{"compound": "Fd-3m Si_(1−x)O_x with x = 1.56% (7.7×10²⁰ substitutional O atoms per cm³)", "system": "periodic array of neutral dopants, at the undoped r2SCAN lattice, site symmetry mm2, no spin-orbit coupling", "method": "r²SCAN", "remark": "not checked against measurements", "calculated in-gap impurity band centroid above the valence band edge [eV]": 0.66, "calculated lower edge of the in-gap impurity band relative to the VBM [eV]": 0.47, "calculated in-gap impurity band maximum above the valence band edge [eV]": 0.89, "in-gap impurity band (IB) occupancy [%]": 0.0, "O contribution to the impurity band in the band gap [%]": 2, "proportion of the impurity-induced gap states on the oxygen atom's nearest neighbours [%]": 47}
{"compound": "BP (F-43m) with Cd on 6.25% of the B sites (2.7×10²¹ cm⁻³)", "system": "periodic array of neutral dopants, at the undoped r2SCAN lattice, no spin-orbit coupling", "method": "r²SCAN", "remark": "not checked against measurements; its carriers are neither clearly free nor bound; the valence band edge is ill-defined", "calculated in-gap impurity band centroid above the valence band edge [eV]": 0.16, "calculated lower edge of the in-gap impurity band relative to the VBM [eV]": -0.25, "calculated in-gap impurity band maximum above the valence band edge [eV]": 0.71, "in-gap impurity band (IB) occupancy [%]": 59, "Cd contribution to the impurity band in the band gap [%]": 14, "proportion of the impurity-induced gap states on the cadmium atom's nearest neighbours [%]": 33}
{"compound": "hexagonal SiC (4H, P6₃mc) with 3.0×10²¹ Se atoms/cm³ occupying 6.25% of the Si positions", "system": "periodic array of neutral dopants, site beside 4 C (quasi-cubic), at the undoped r2SCAN lattice, site symmetry m, no spin-orbit coupling", "method": "TASK on r²SCAN geometries", "remark": "not checked against measurements; another form is close in energy, and other methods may prefer it", "calculated in-gap impurity band centroid above the valence band edge [eV]": 1.71, "calculated lower edge of the in-gap impurity band relative to the VBM [eV]": 0.46, "calculated in-gap impurity band maximum above the valence band edge [eV]": 2.36, "in-gap impurity band (IB) occupancy [%]": 100, "Se contribution to the impurity band in the band gap [%]": 29, "proportion of the impurity-induced gap states on the selenium atom's nearest neighbours [%]": 44}
{"compound": "Sb-doped InGaZnO4 (R3m, 11.1% of Ga sites substituted, 1.4×10²¹ cm⁻³)", "system": "crystal with Ga and Zn in separate layers, periodic array of neutral dopants, at the undoped r2SCAN lattice, site symmetry m, no spin-orbit coupling", "method": "r²SCAN", "remark": "not checked against measurements; another form is close in energy, and other methods may prefer it", "calculated in-gap impurity band centroid above the valence band edge [eV]": 1.61, "calculated lower edge of the in-gap impurity band relative to the VBM [eV]": 1.04, "calculated in-gap impurity band maximum above the valence band edge [eV]": 1.75, "in-gap impurity band (IB) occupancy [%]": 100, "Sb contribution to the impurity band in the band gap [%]": 29, "proportion of the impurity-induced gap states on the antimony atom's nearest neighbours [%]": 46}
{"compound": "MgZnO2 (Pmc21) with Sb on 6.25% of the Zn sites (1.3×10²¹ cm⁻³)", "system": "ordered alloy, periodic array of neutral dopants, at the undoped r2SCAN lattice, site symmetry m, no spin-orbit coupling", "method": "HSE06 on r²SCAN geometries", "remark": "not checked against measurements; another form is close in energy, and other methods may prefer it", "calculated in-gap impurity band centroid above the valence band edge [eV]": 1.19, "calculated lower edge of the in-gap impurity band relative to the VBM [eV]": 1.08, "calculated in-gap impurity band maximum above the valence band edge [eV]": 1.23, "in-gap impurity band (IB) occupancy [%]": 100, "Sb contribution to the impurity band in the band gap [%]": 24, "proportion of the impurity-induced gap states on the antimony atom's nearest neighbours [%]": 53}
{"compound": "hexagonal SiC (4H, P6₃mc) with 3.0×10²¹ O atoms/cm³ occupying 6.25% of the Si positions", "system": "periodic array of neutral dopants, site beside 4 C (quasi-cubic), at the undoped r2SCAN lattice, site symmetry m, no spin-orbit coupling", "method": "HSE06 on r²SCAN geometries", "remark": "not checked against measurements; the structure may be peculiar to so small a cell; another form is close in energy, and other methods may prefer it; the valence band edge is ill-defined", "calculated in-gap impurity band centroid above the valence band edge [eV]": 0.07, "calculated lower edge of the in-gap impurity band relative to the VBM [eV]": -0.10, "calculated in-gap impurity band maximum above the valence band edge [eV]": 0.38, "in-gap impurity band (IB) occupancy [%]": 100, "O contribution to the impurity band in the band gap [%]": 27, "proportion of the impurity-induced gap states on the oxygen atom's nearest neighbours [%]": 26}
{"compound": "monoclinic Ga2O3 (β phase, C2/m) with a substitutional Bi density of 6.3×10²⁰/cm³ (1.67% of the Ga lattice sites)", "system": "periodic array of neutral dopants, site beside 6 O, at the undoped r2SCAN lattice, no spin-orbit coupling", "method": "LAK on r²SCAN geometries", "remark": "not checked against measurements", "calculated in-gap impurity band centroid above the valence band edge [eV]": 1.27, "calculated lower edge of the in-gap impurity band relative to the VBM [eV]": 1.21, "calculated in-gap impurity band maximum above the valence band edge [eV]": 1.28, "in-gap impurity band (IB) occupancy [%]": 100, "Bi contribution to the impurity band in the band gap [%]": 28, "proportion of the impurity-induced gap states on the bismuth atom's nearest neighbours [%]": 60}
{"compound": "diamond (Fd-3m) with Al on 3.12% of the C sites (5.5×10²¹ cm⁻³)", "system": "periodic array of neutral dopants, at the undoped r2SCAN lattice, no spin-orbit coupling", "method": "HSE06 on r²SCAN geometries", "remark": "not checked against measurements; its carriers are neither clearly free nor bound; the valence band edge is ill-defined", "calculated in-gap impurity band centroid above the valence band edge [eV]": 0.32, "calculated lower edge of the in-gap impurity band relative to the VBM [eV]": -0.30, "calculated in-gap impurity band maximum above the valence band edge [eV]": 1.02, "in-gap impurity band (IB) occupancy [%]": 61, "Al contribution to the impurity band in the band gap [%]": 13, "proportion of the impurity-induced gap states on the aluminum atom's nearest neighbours [%]": 37}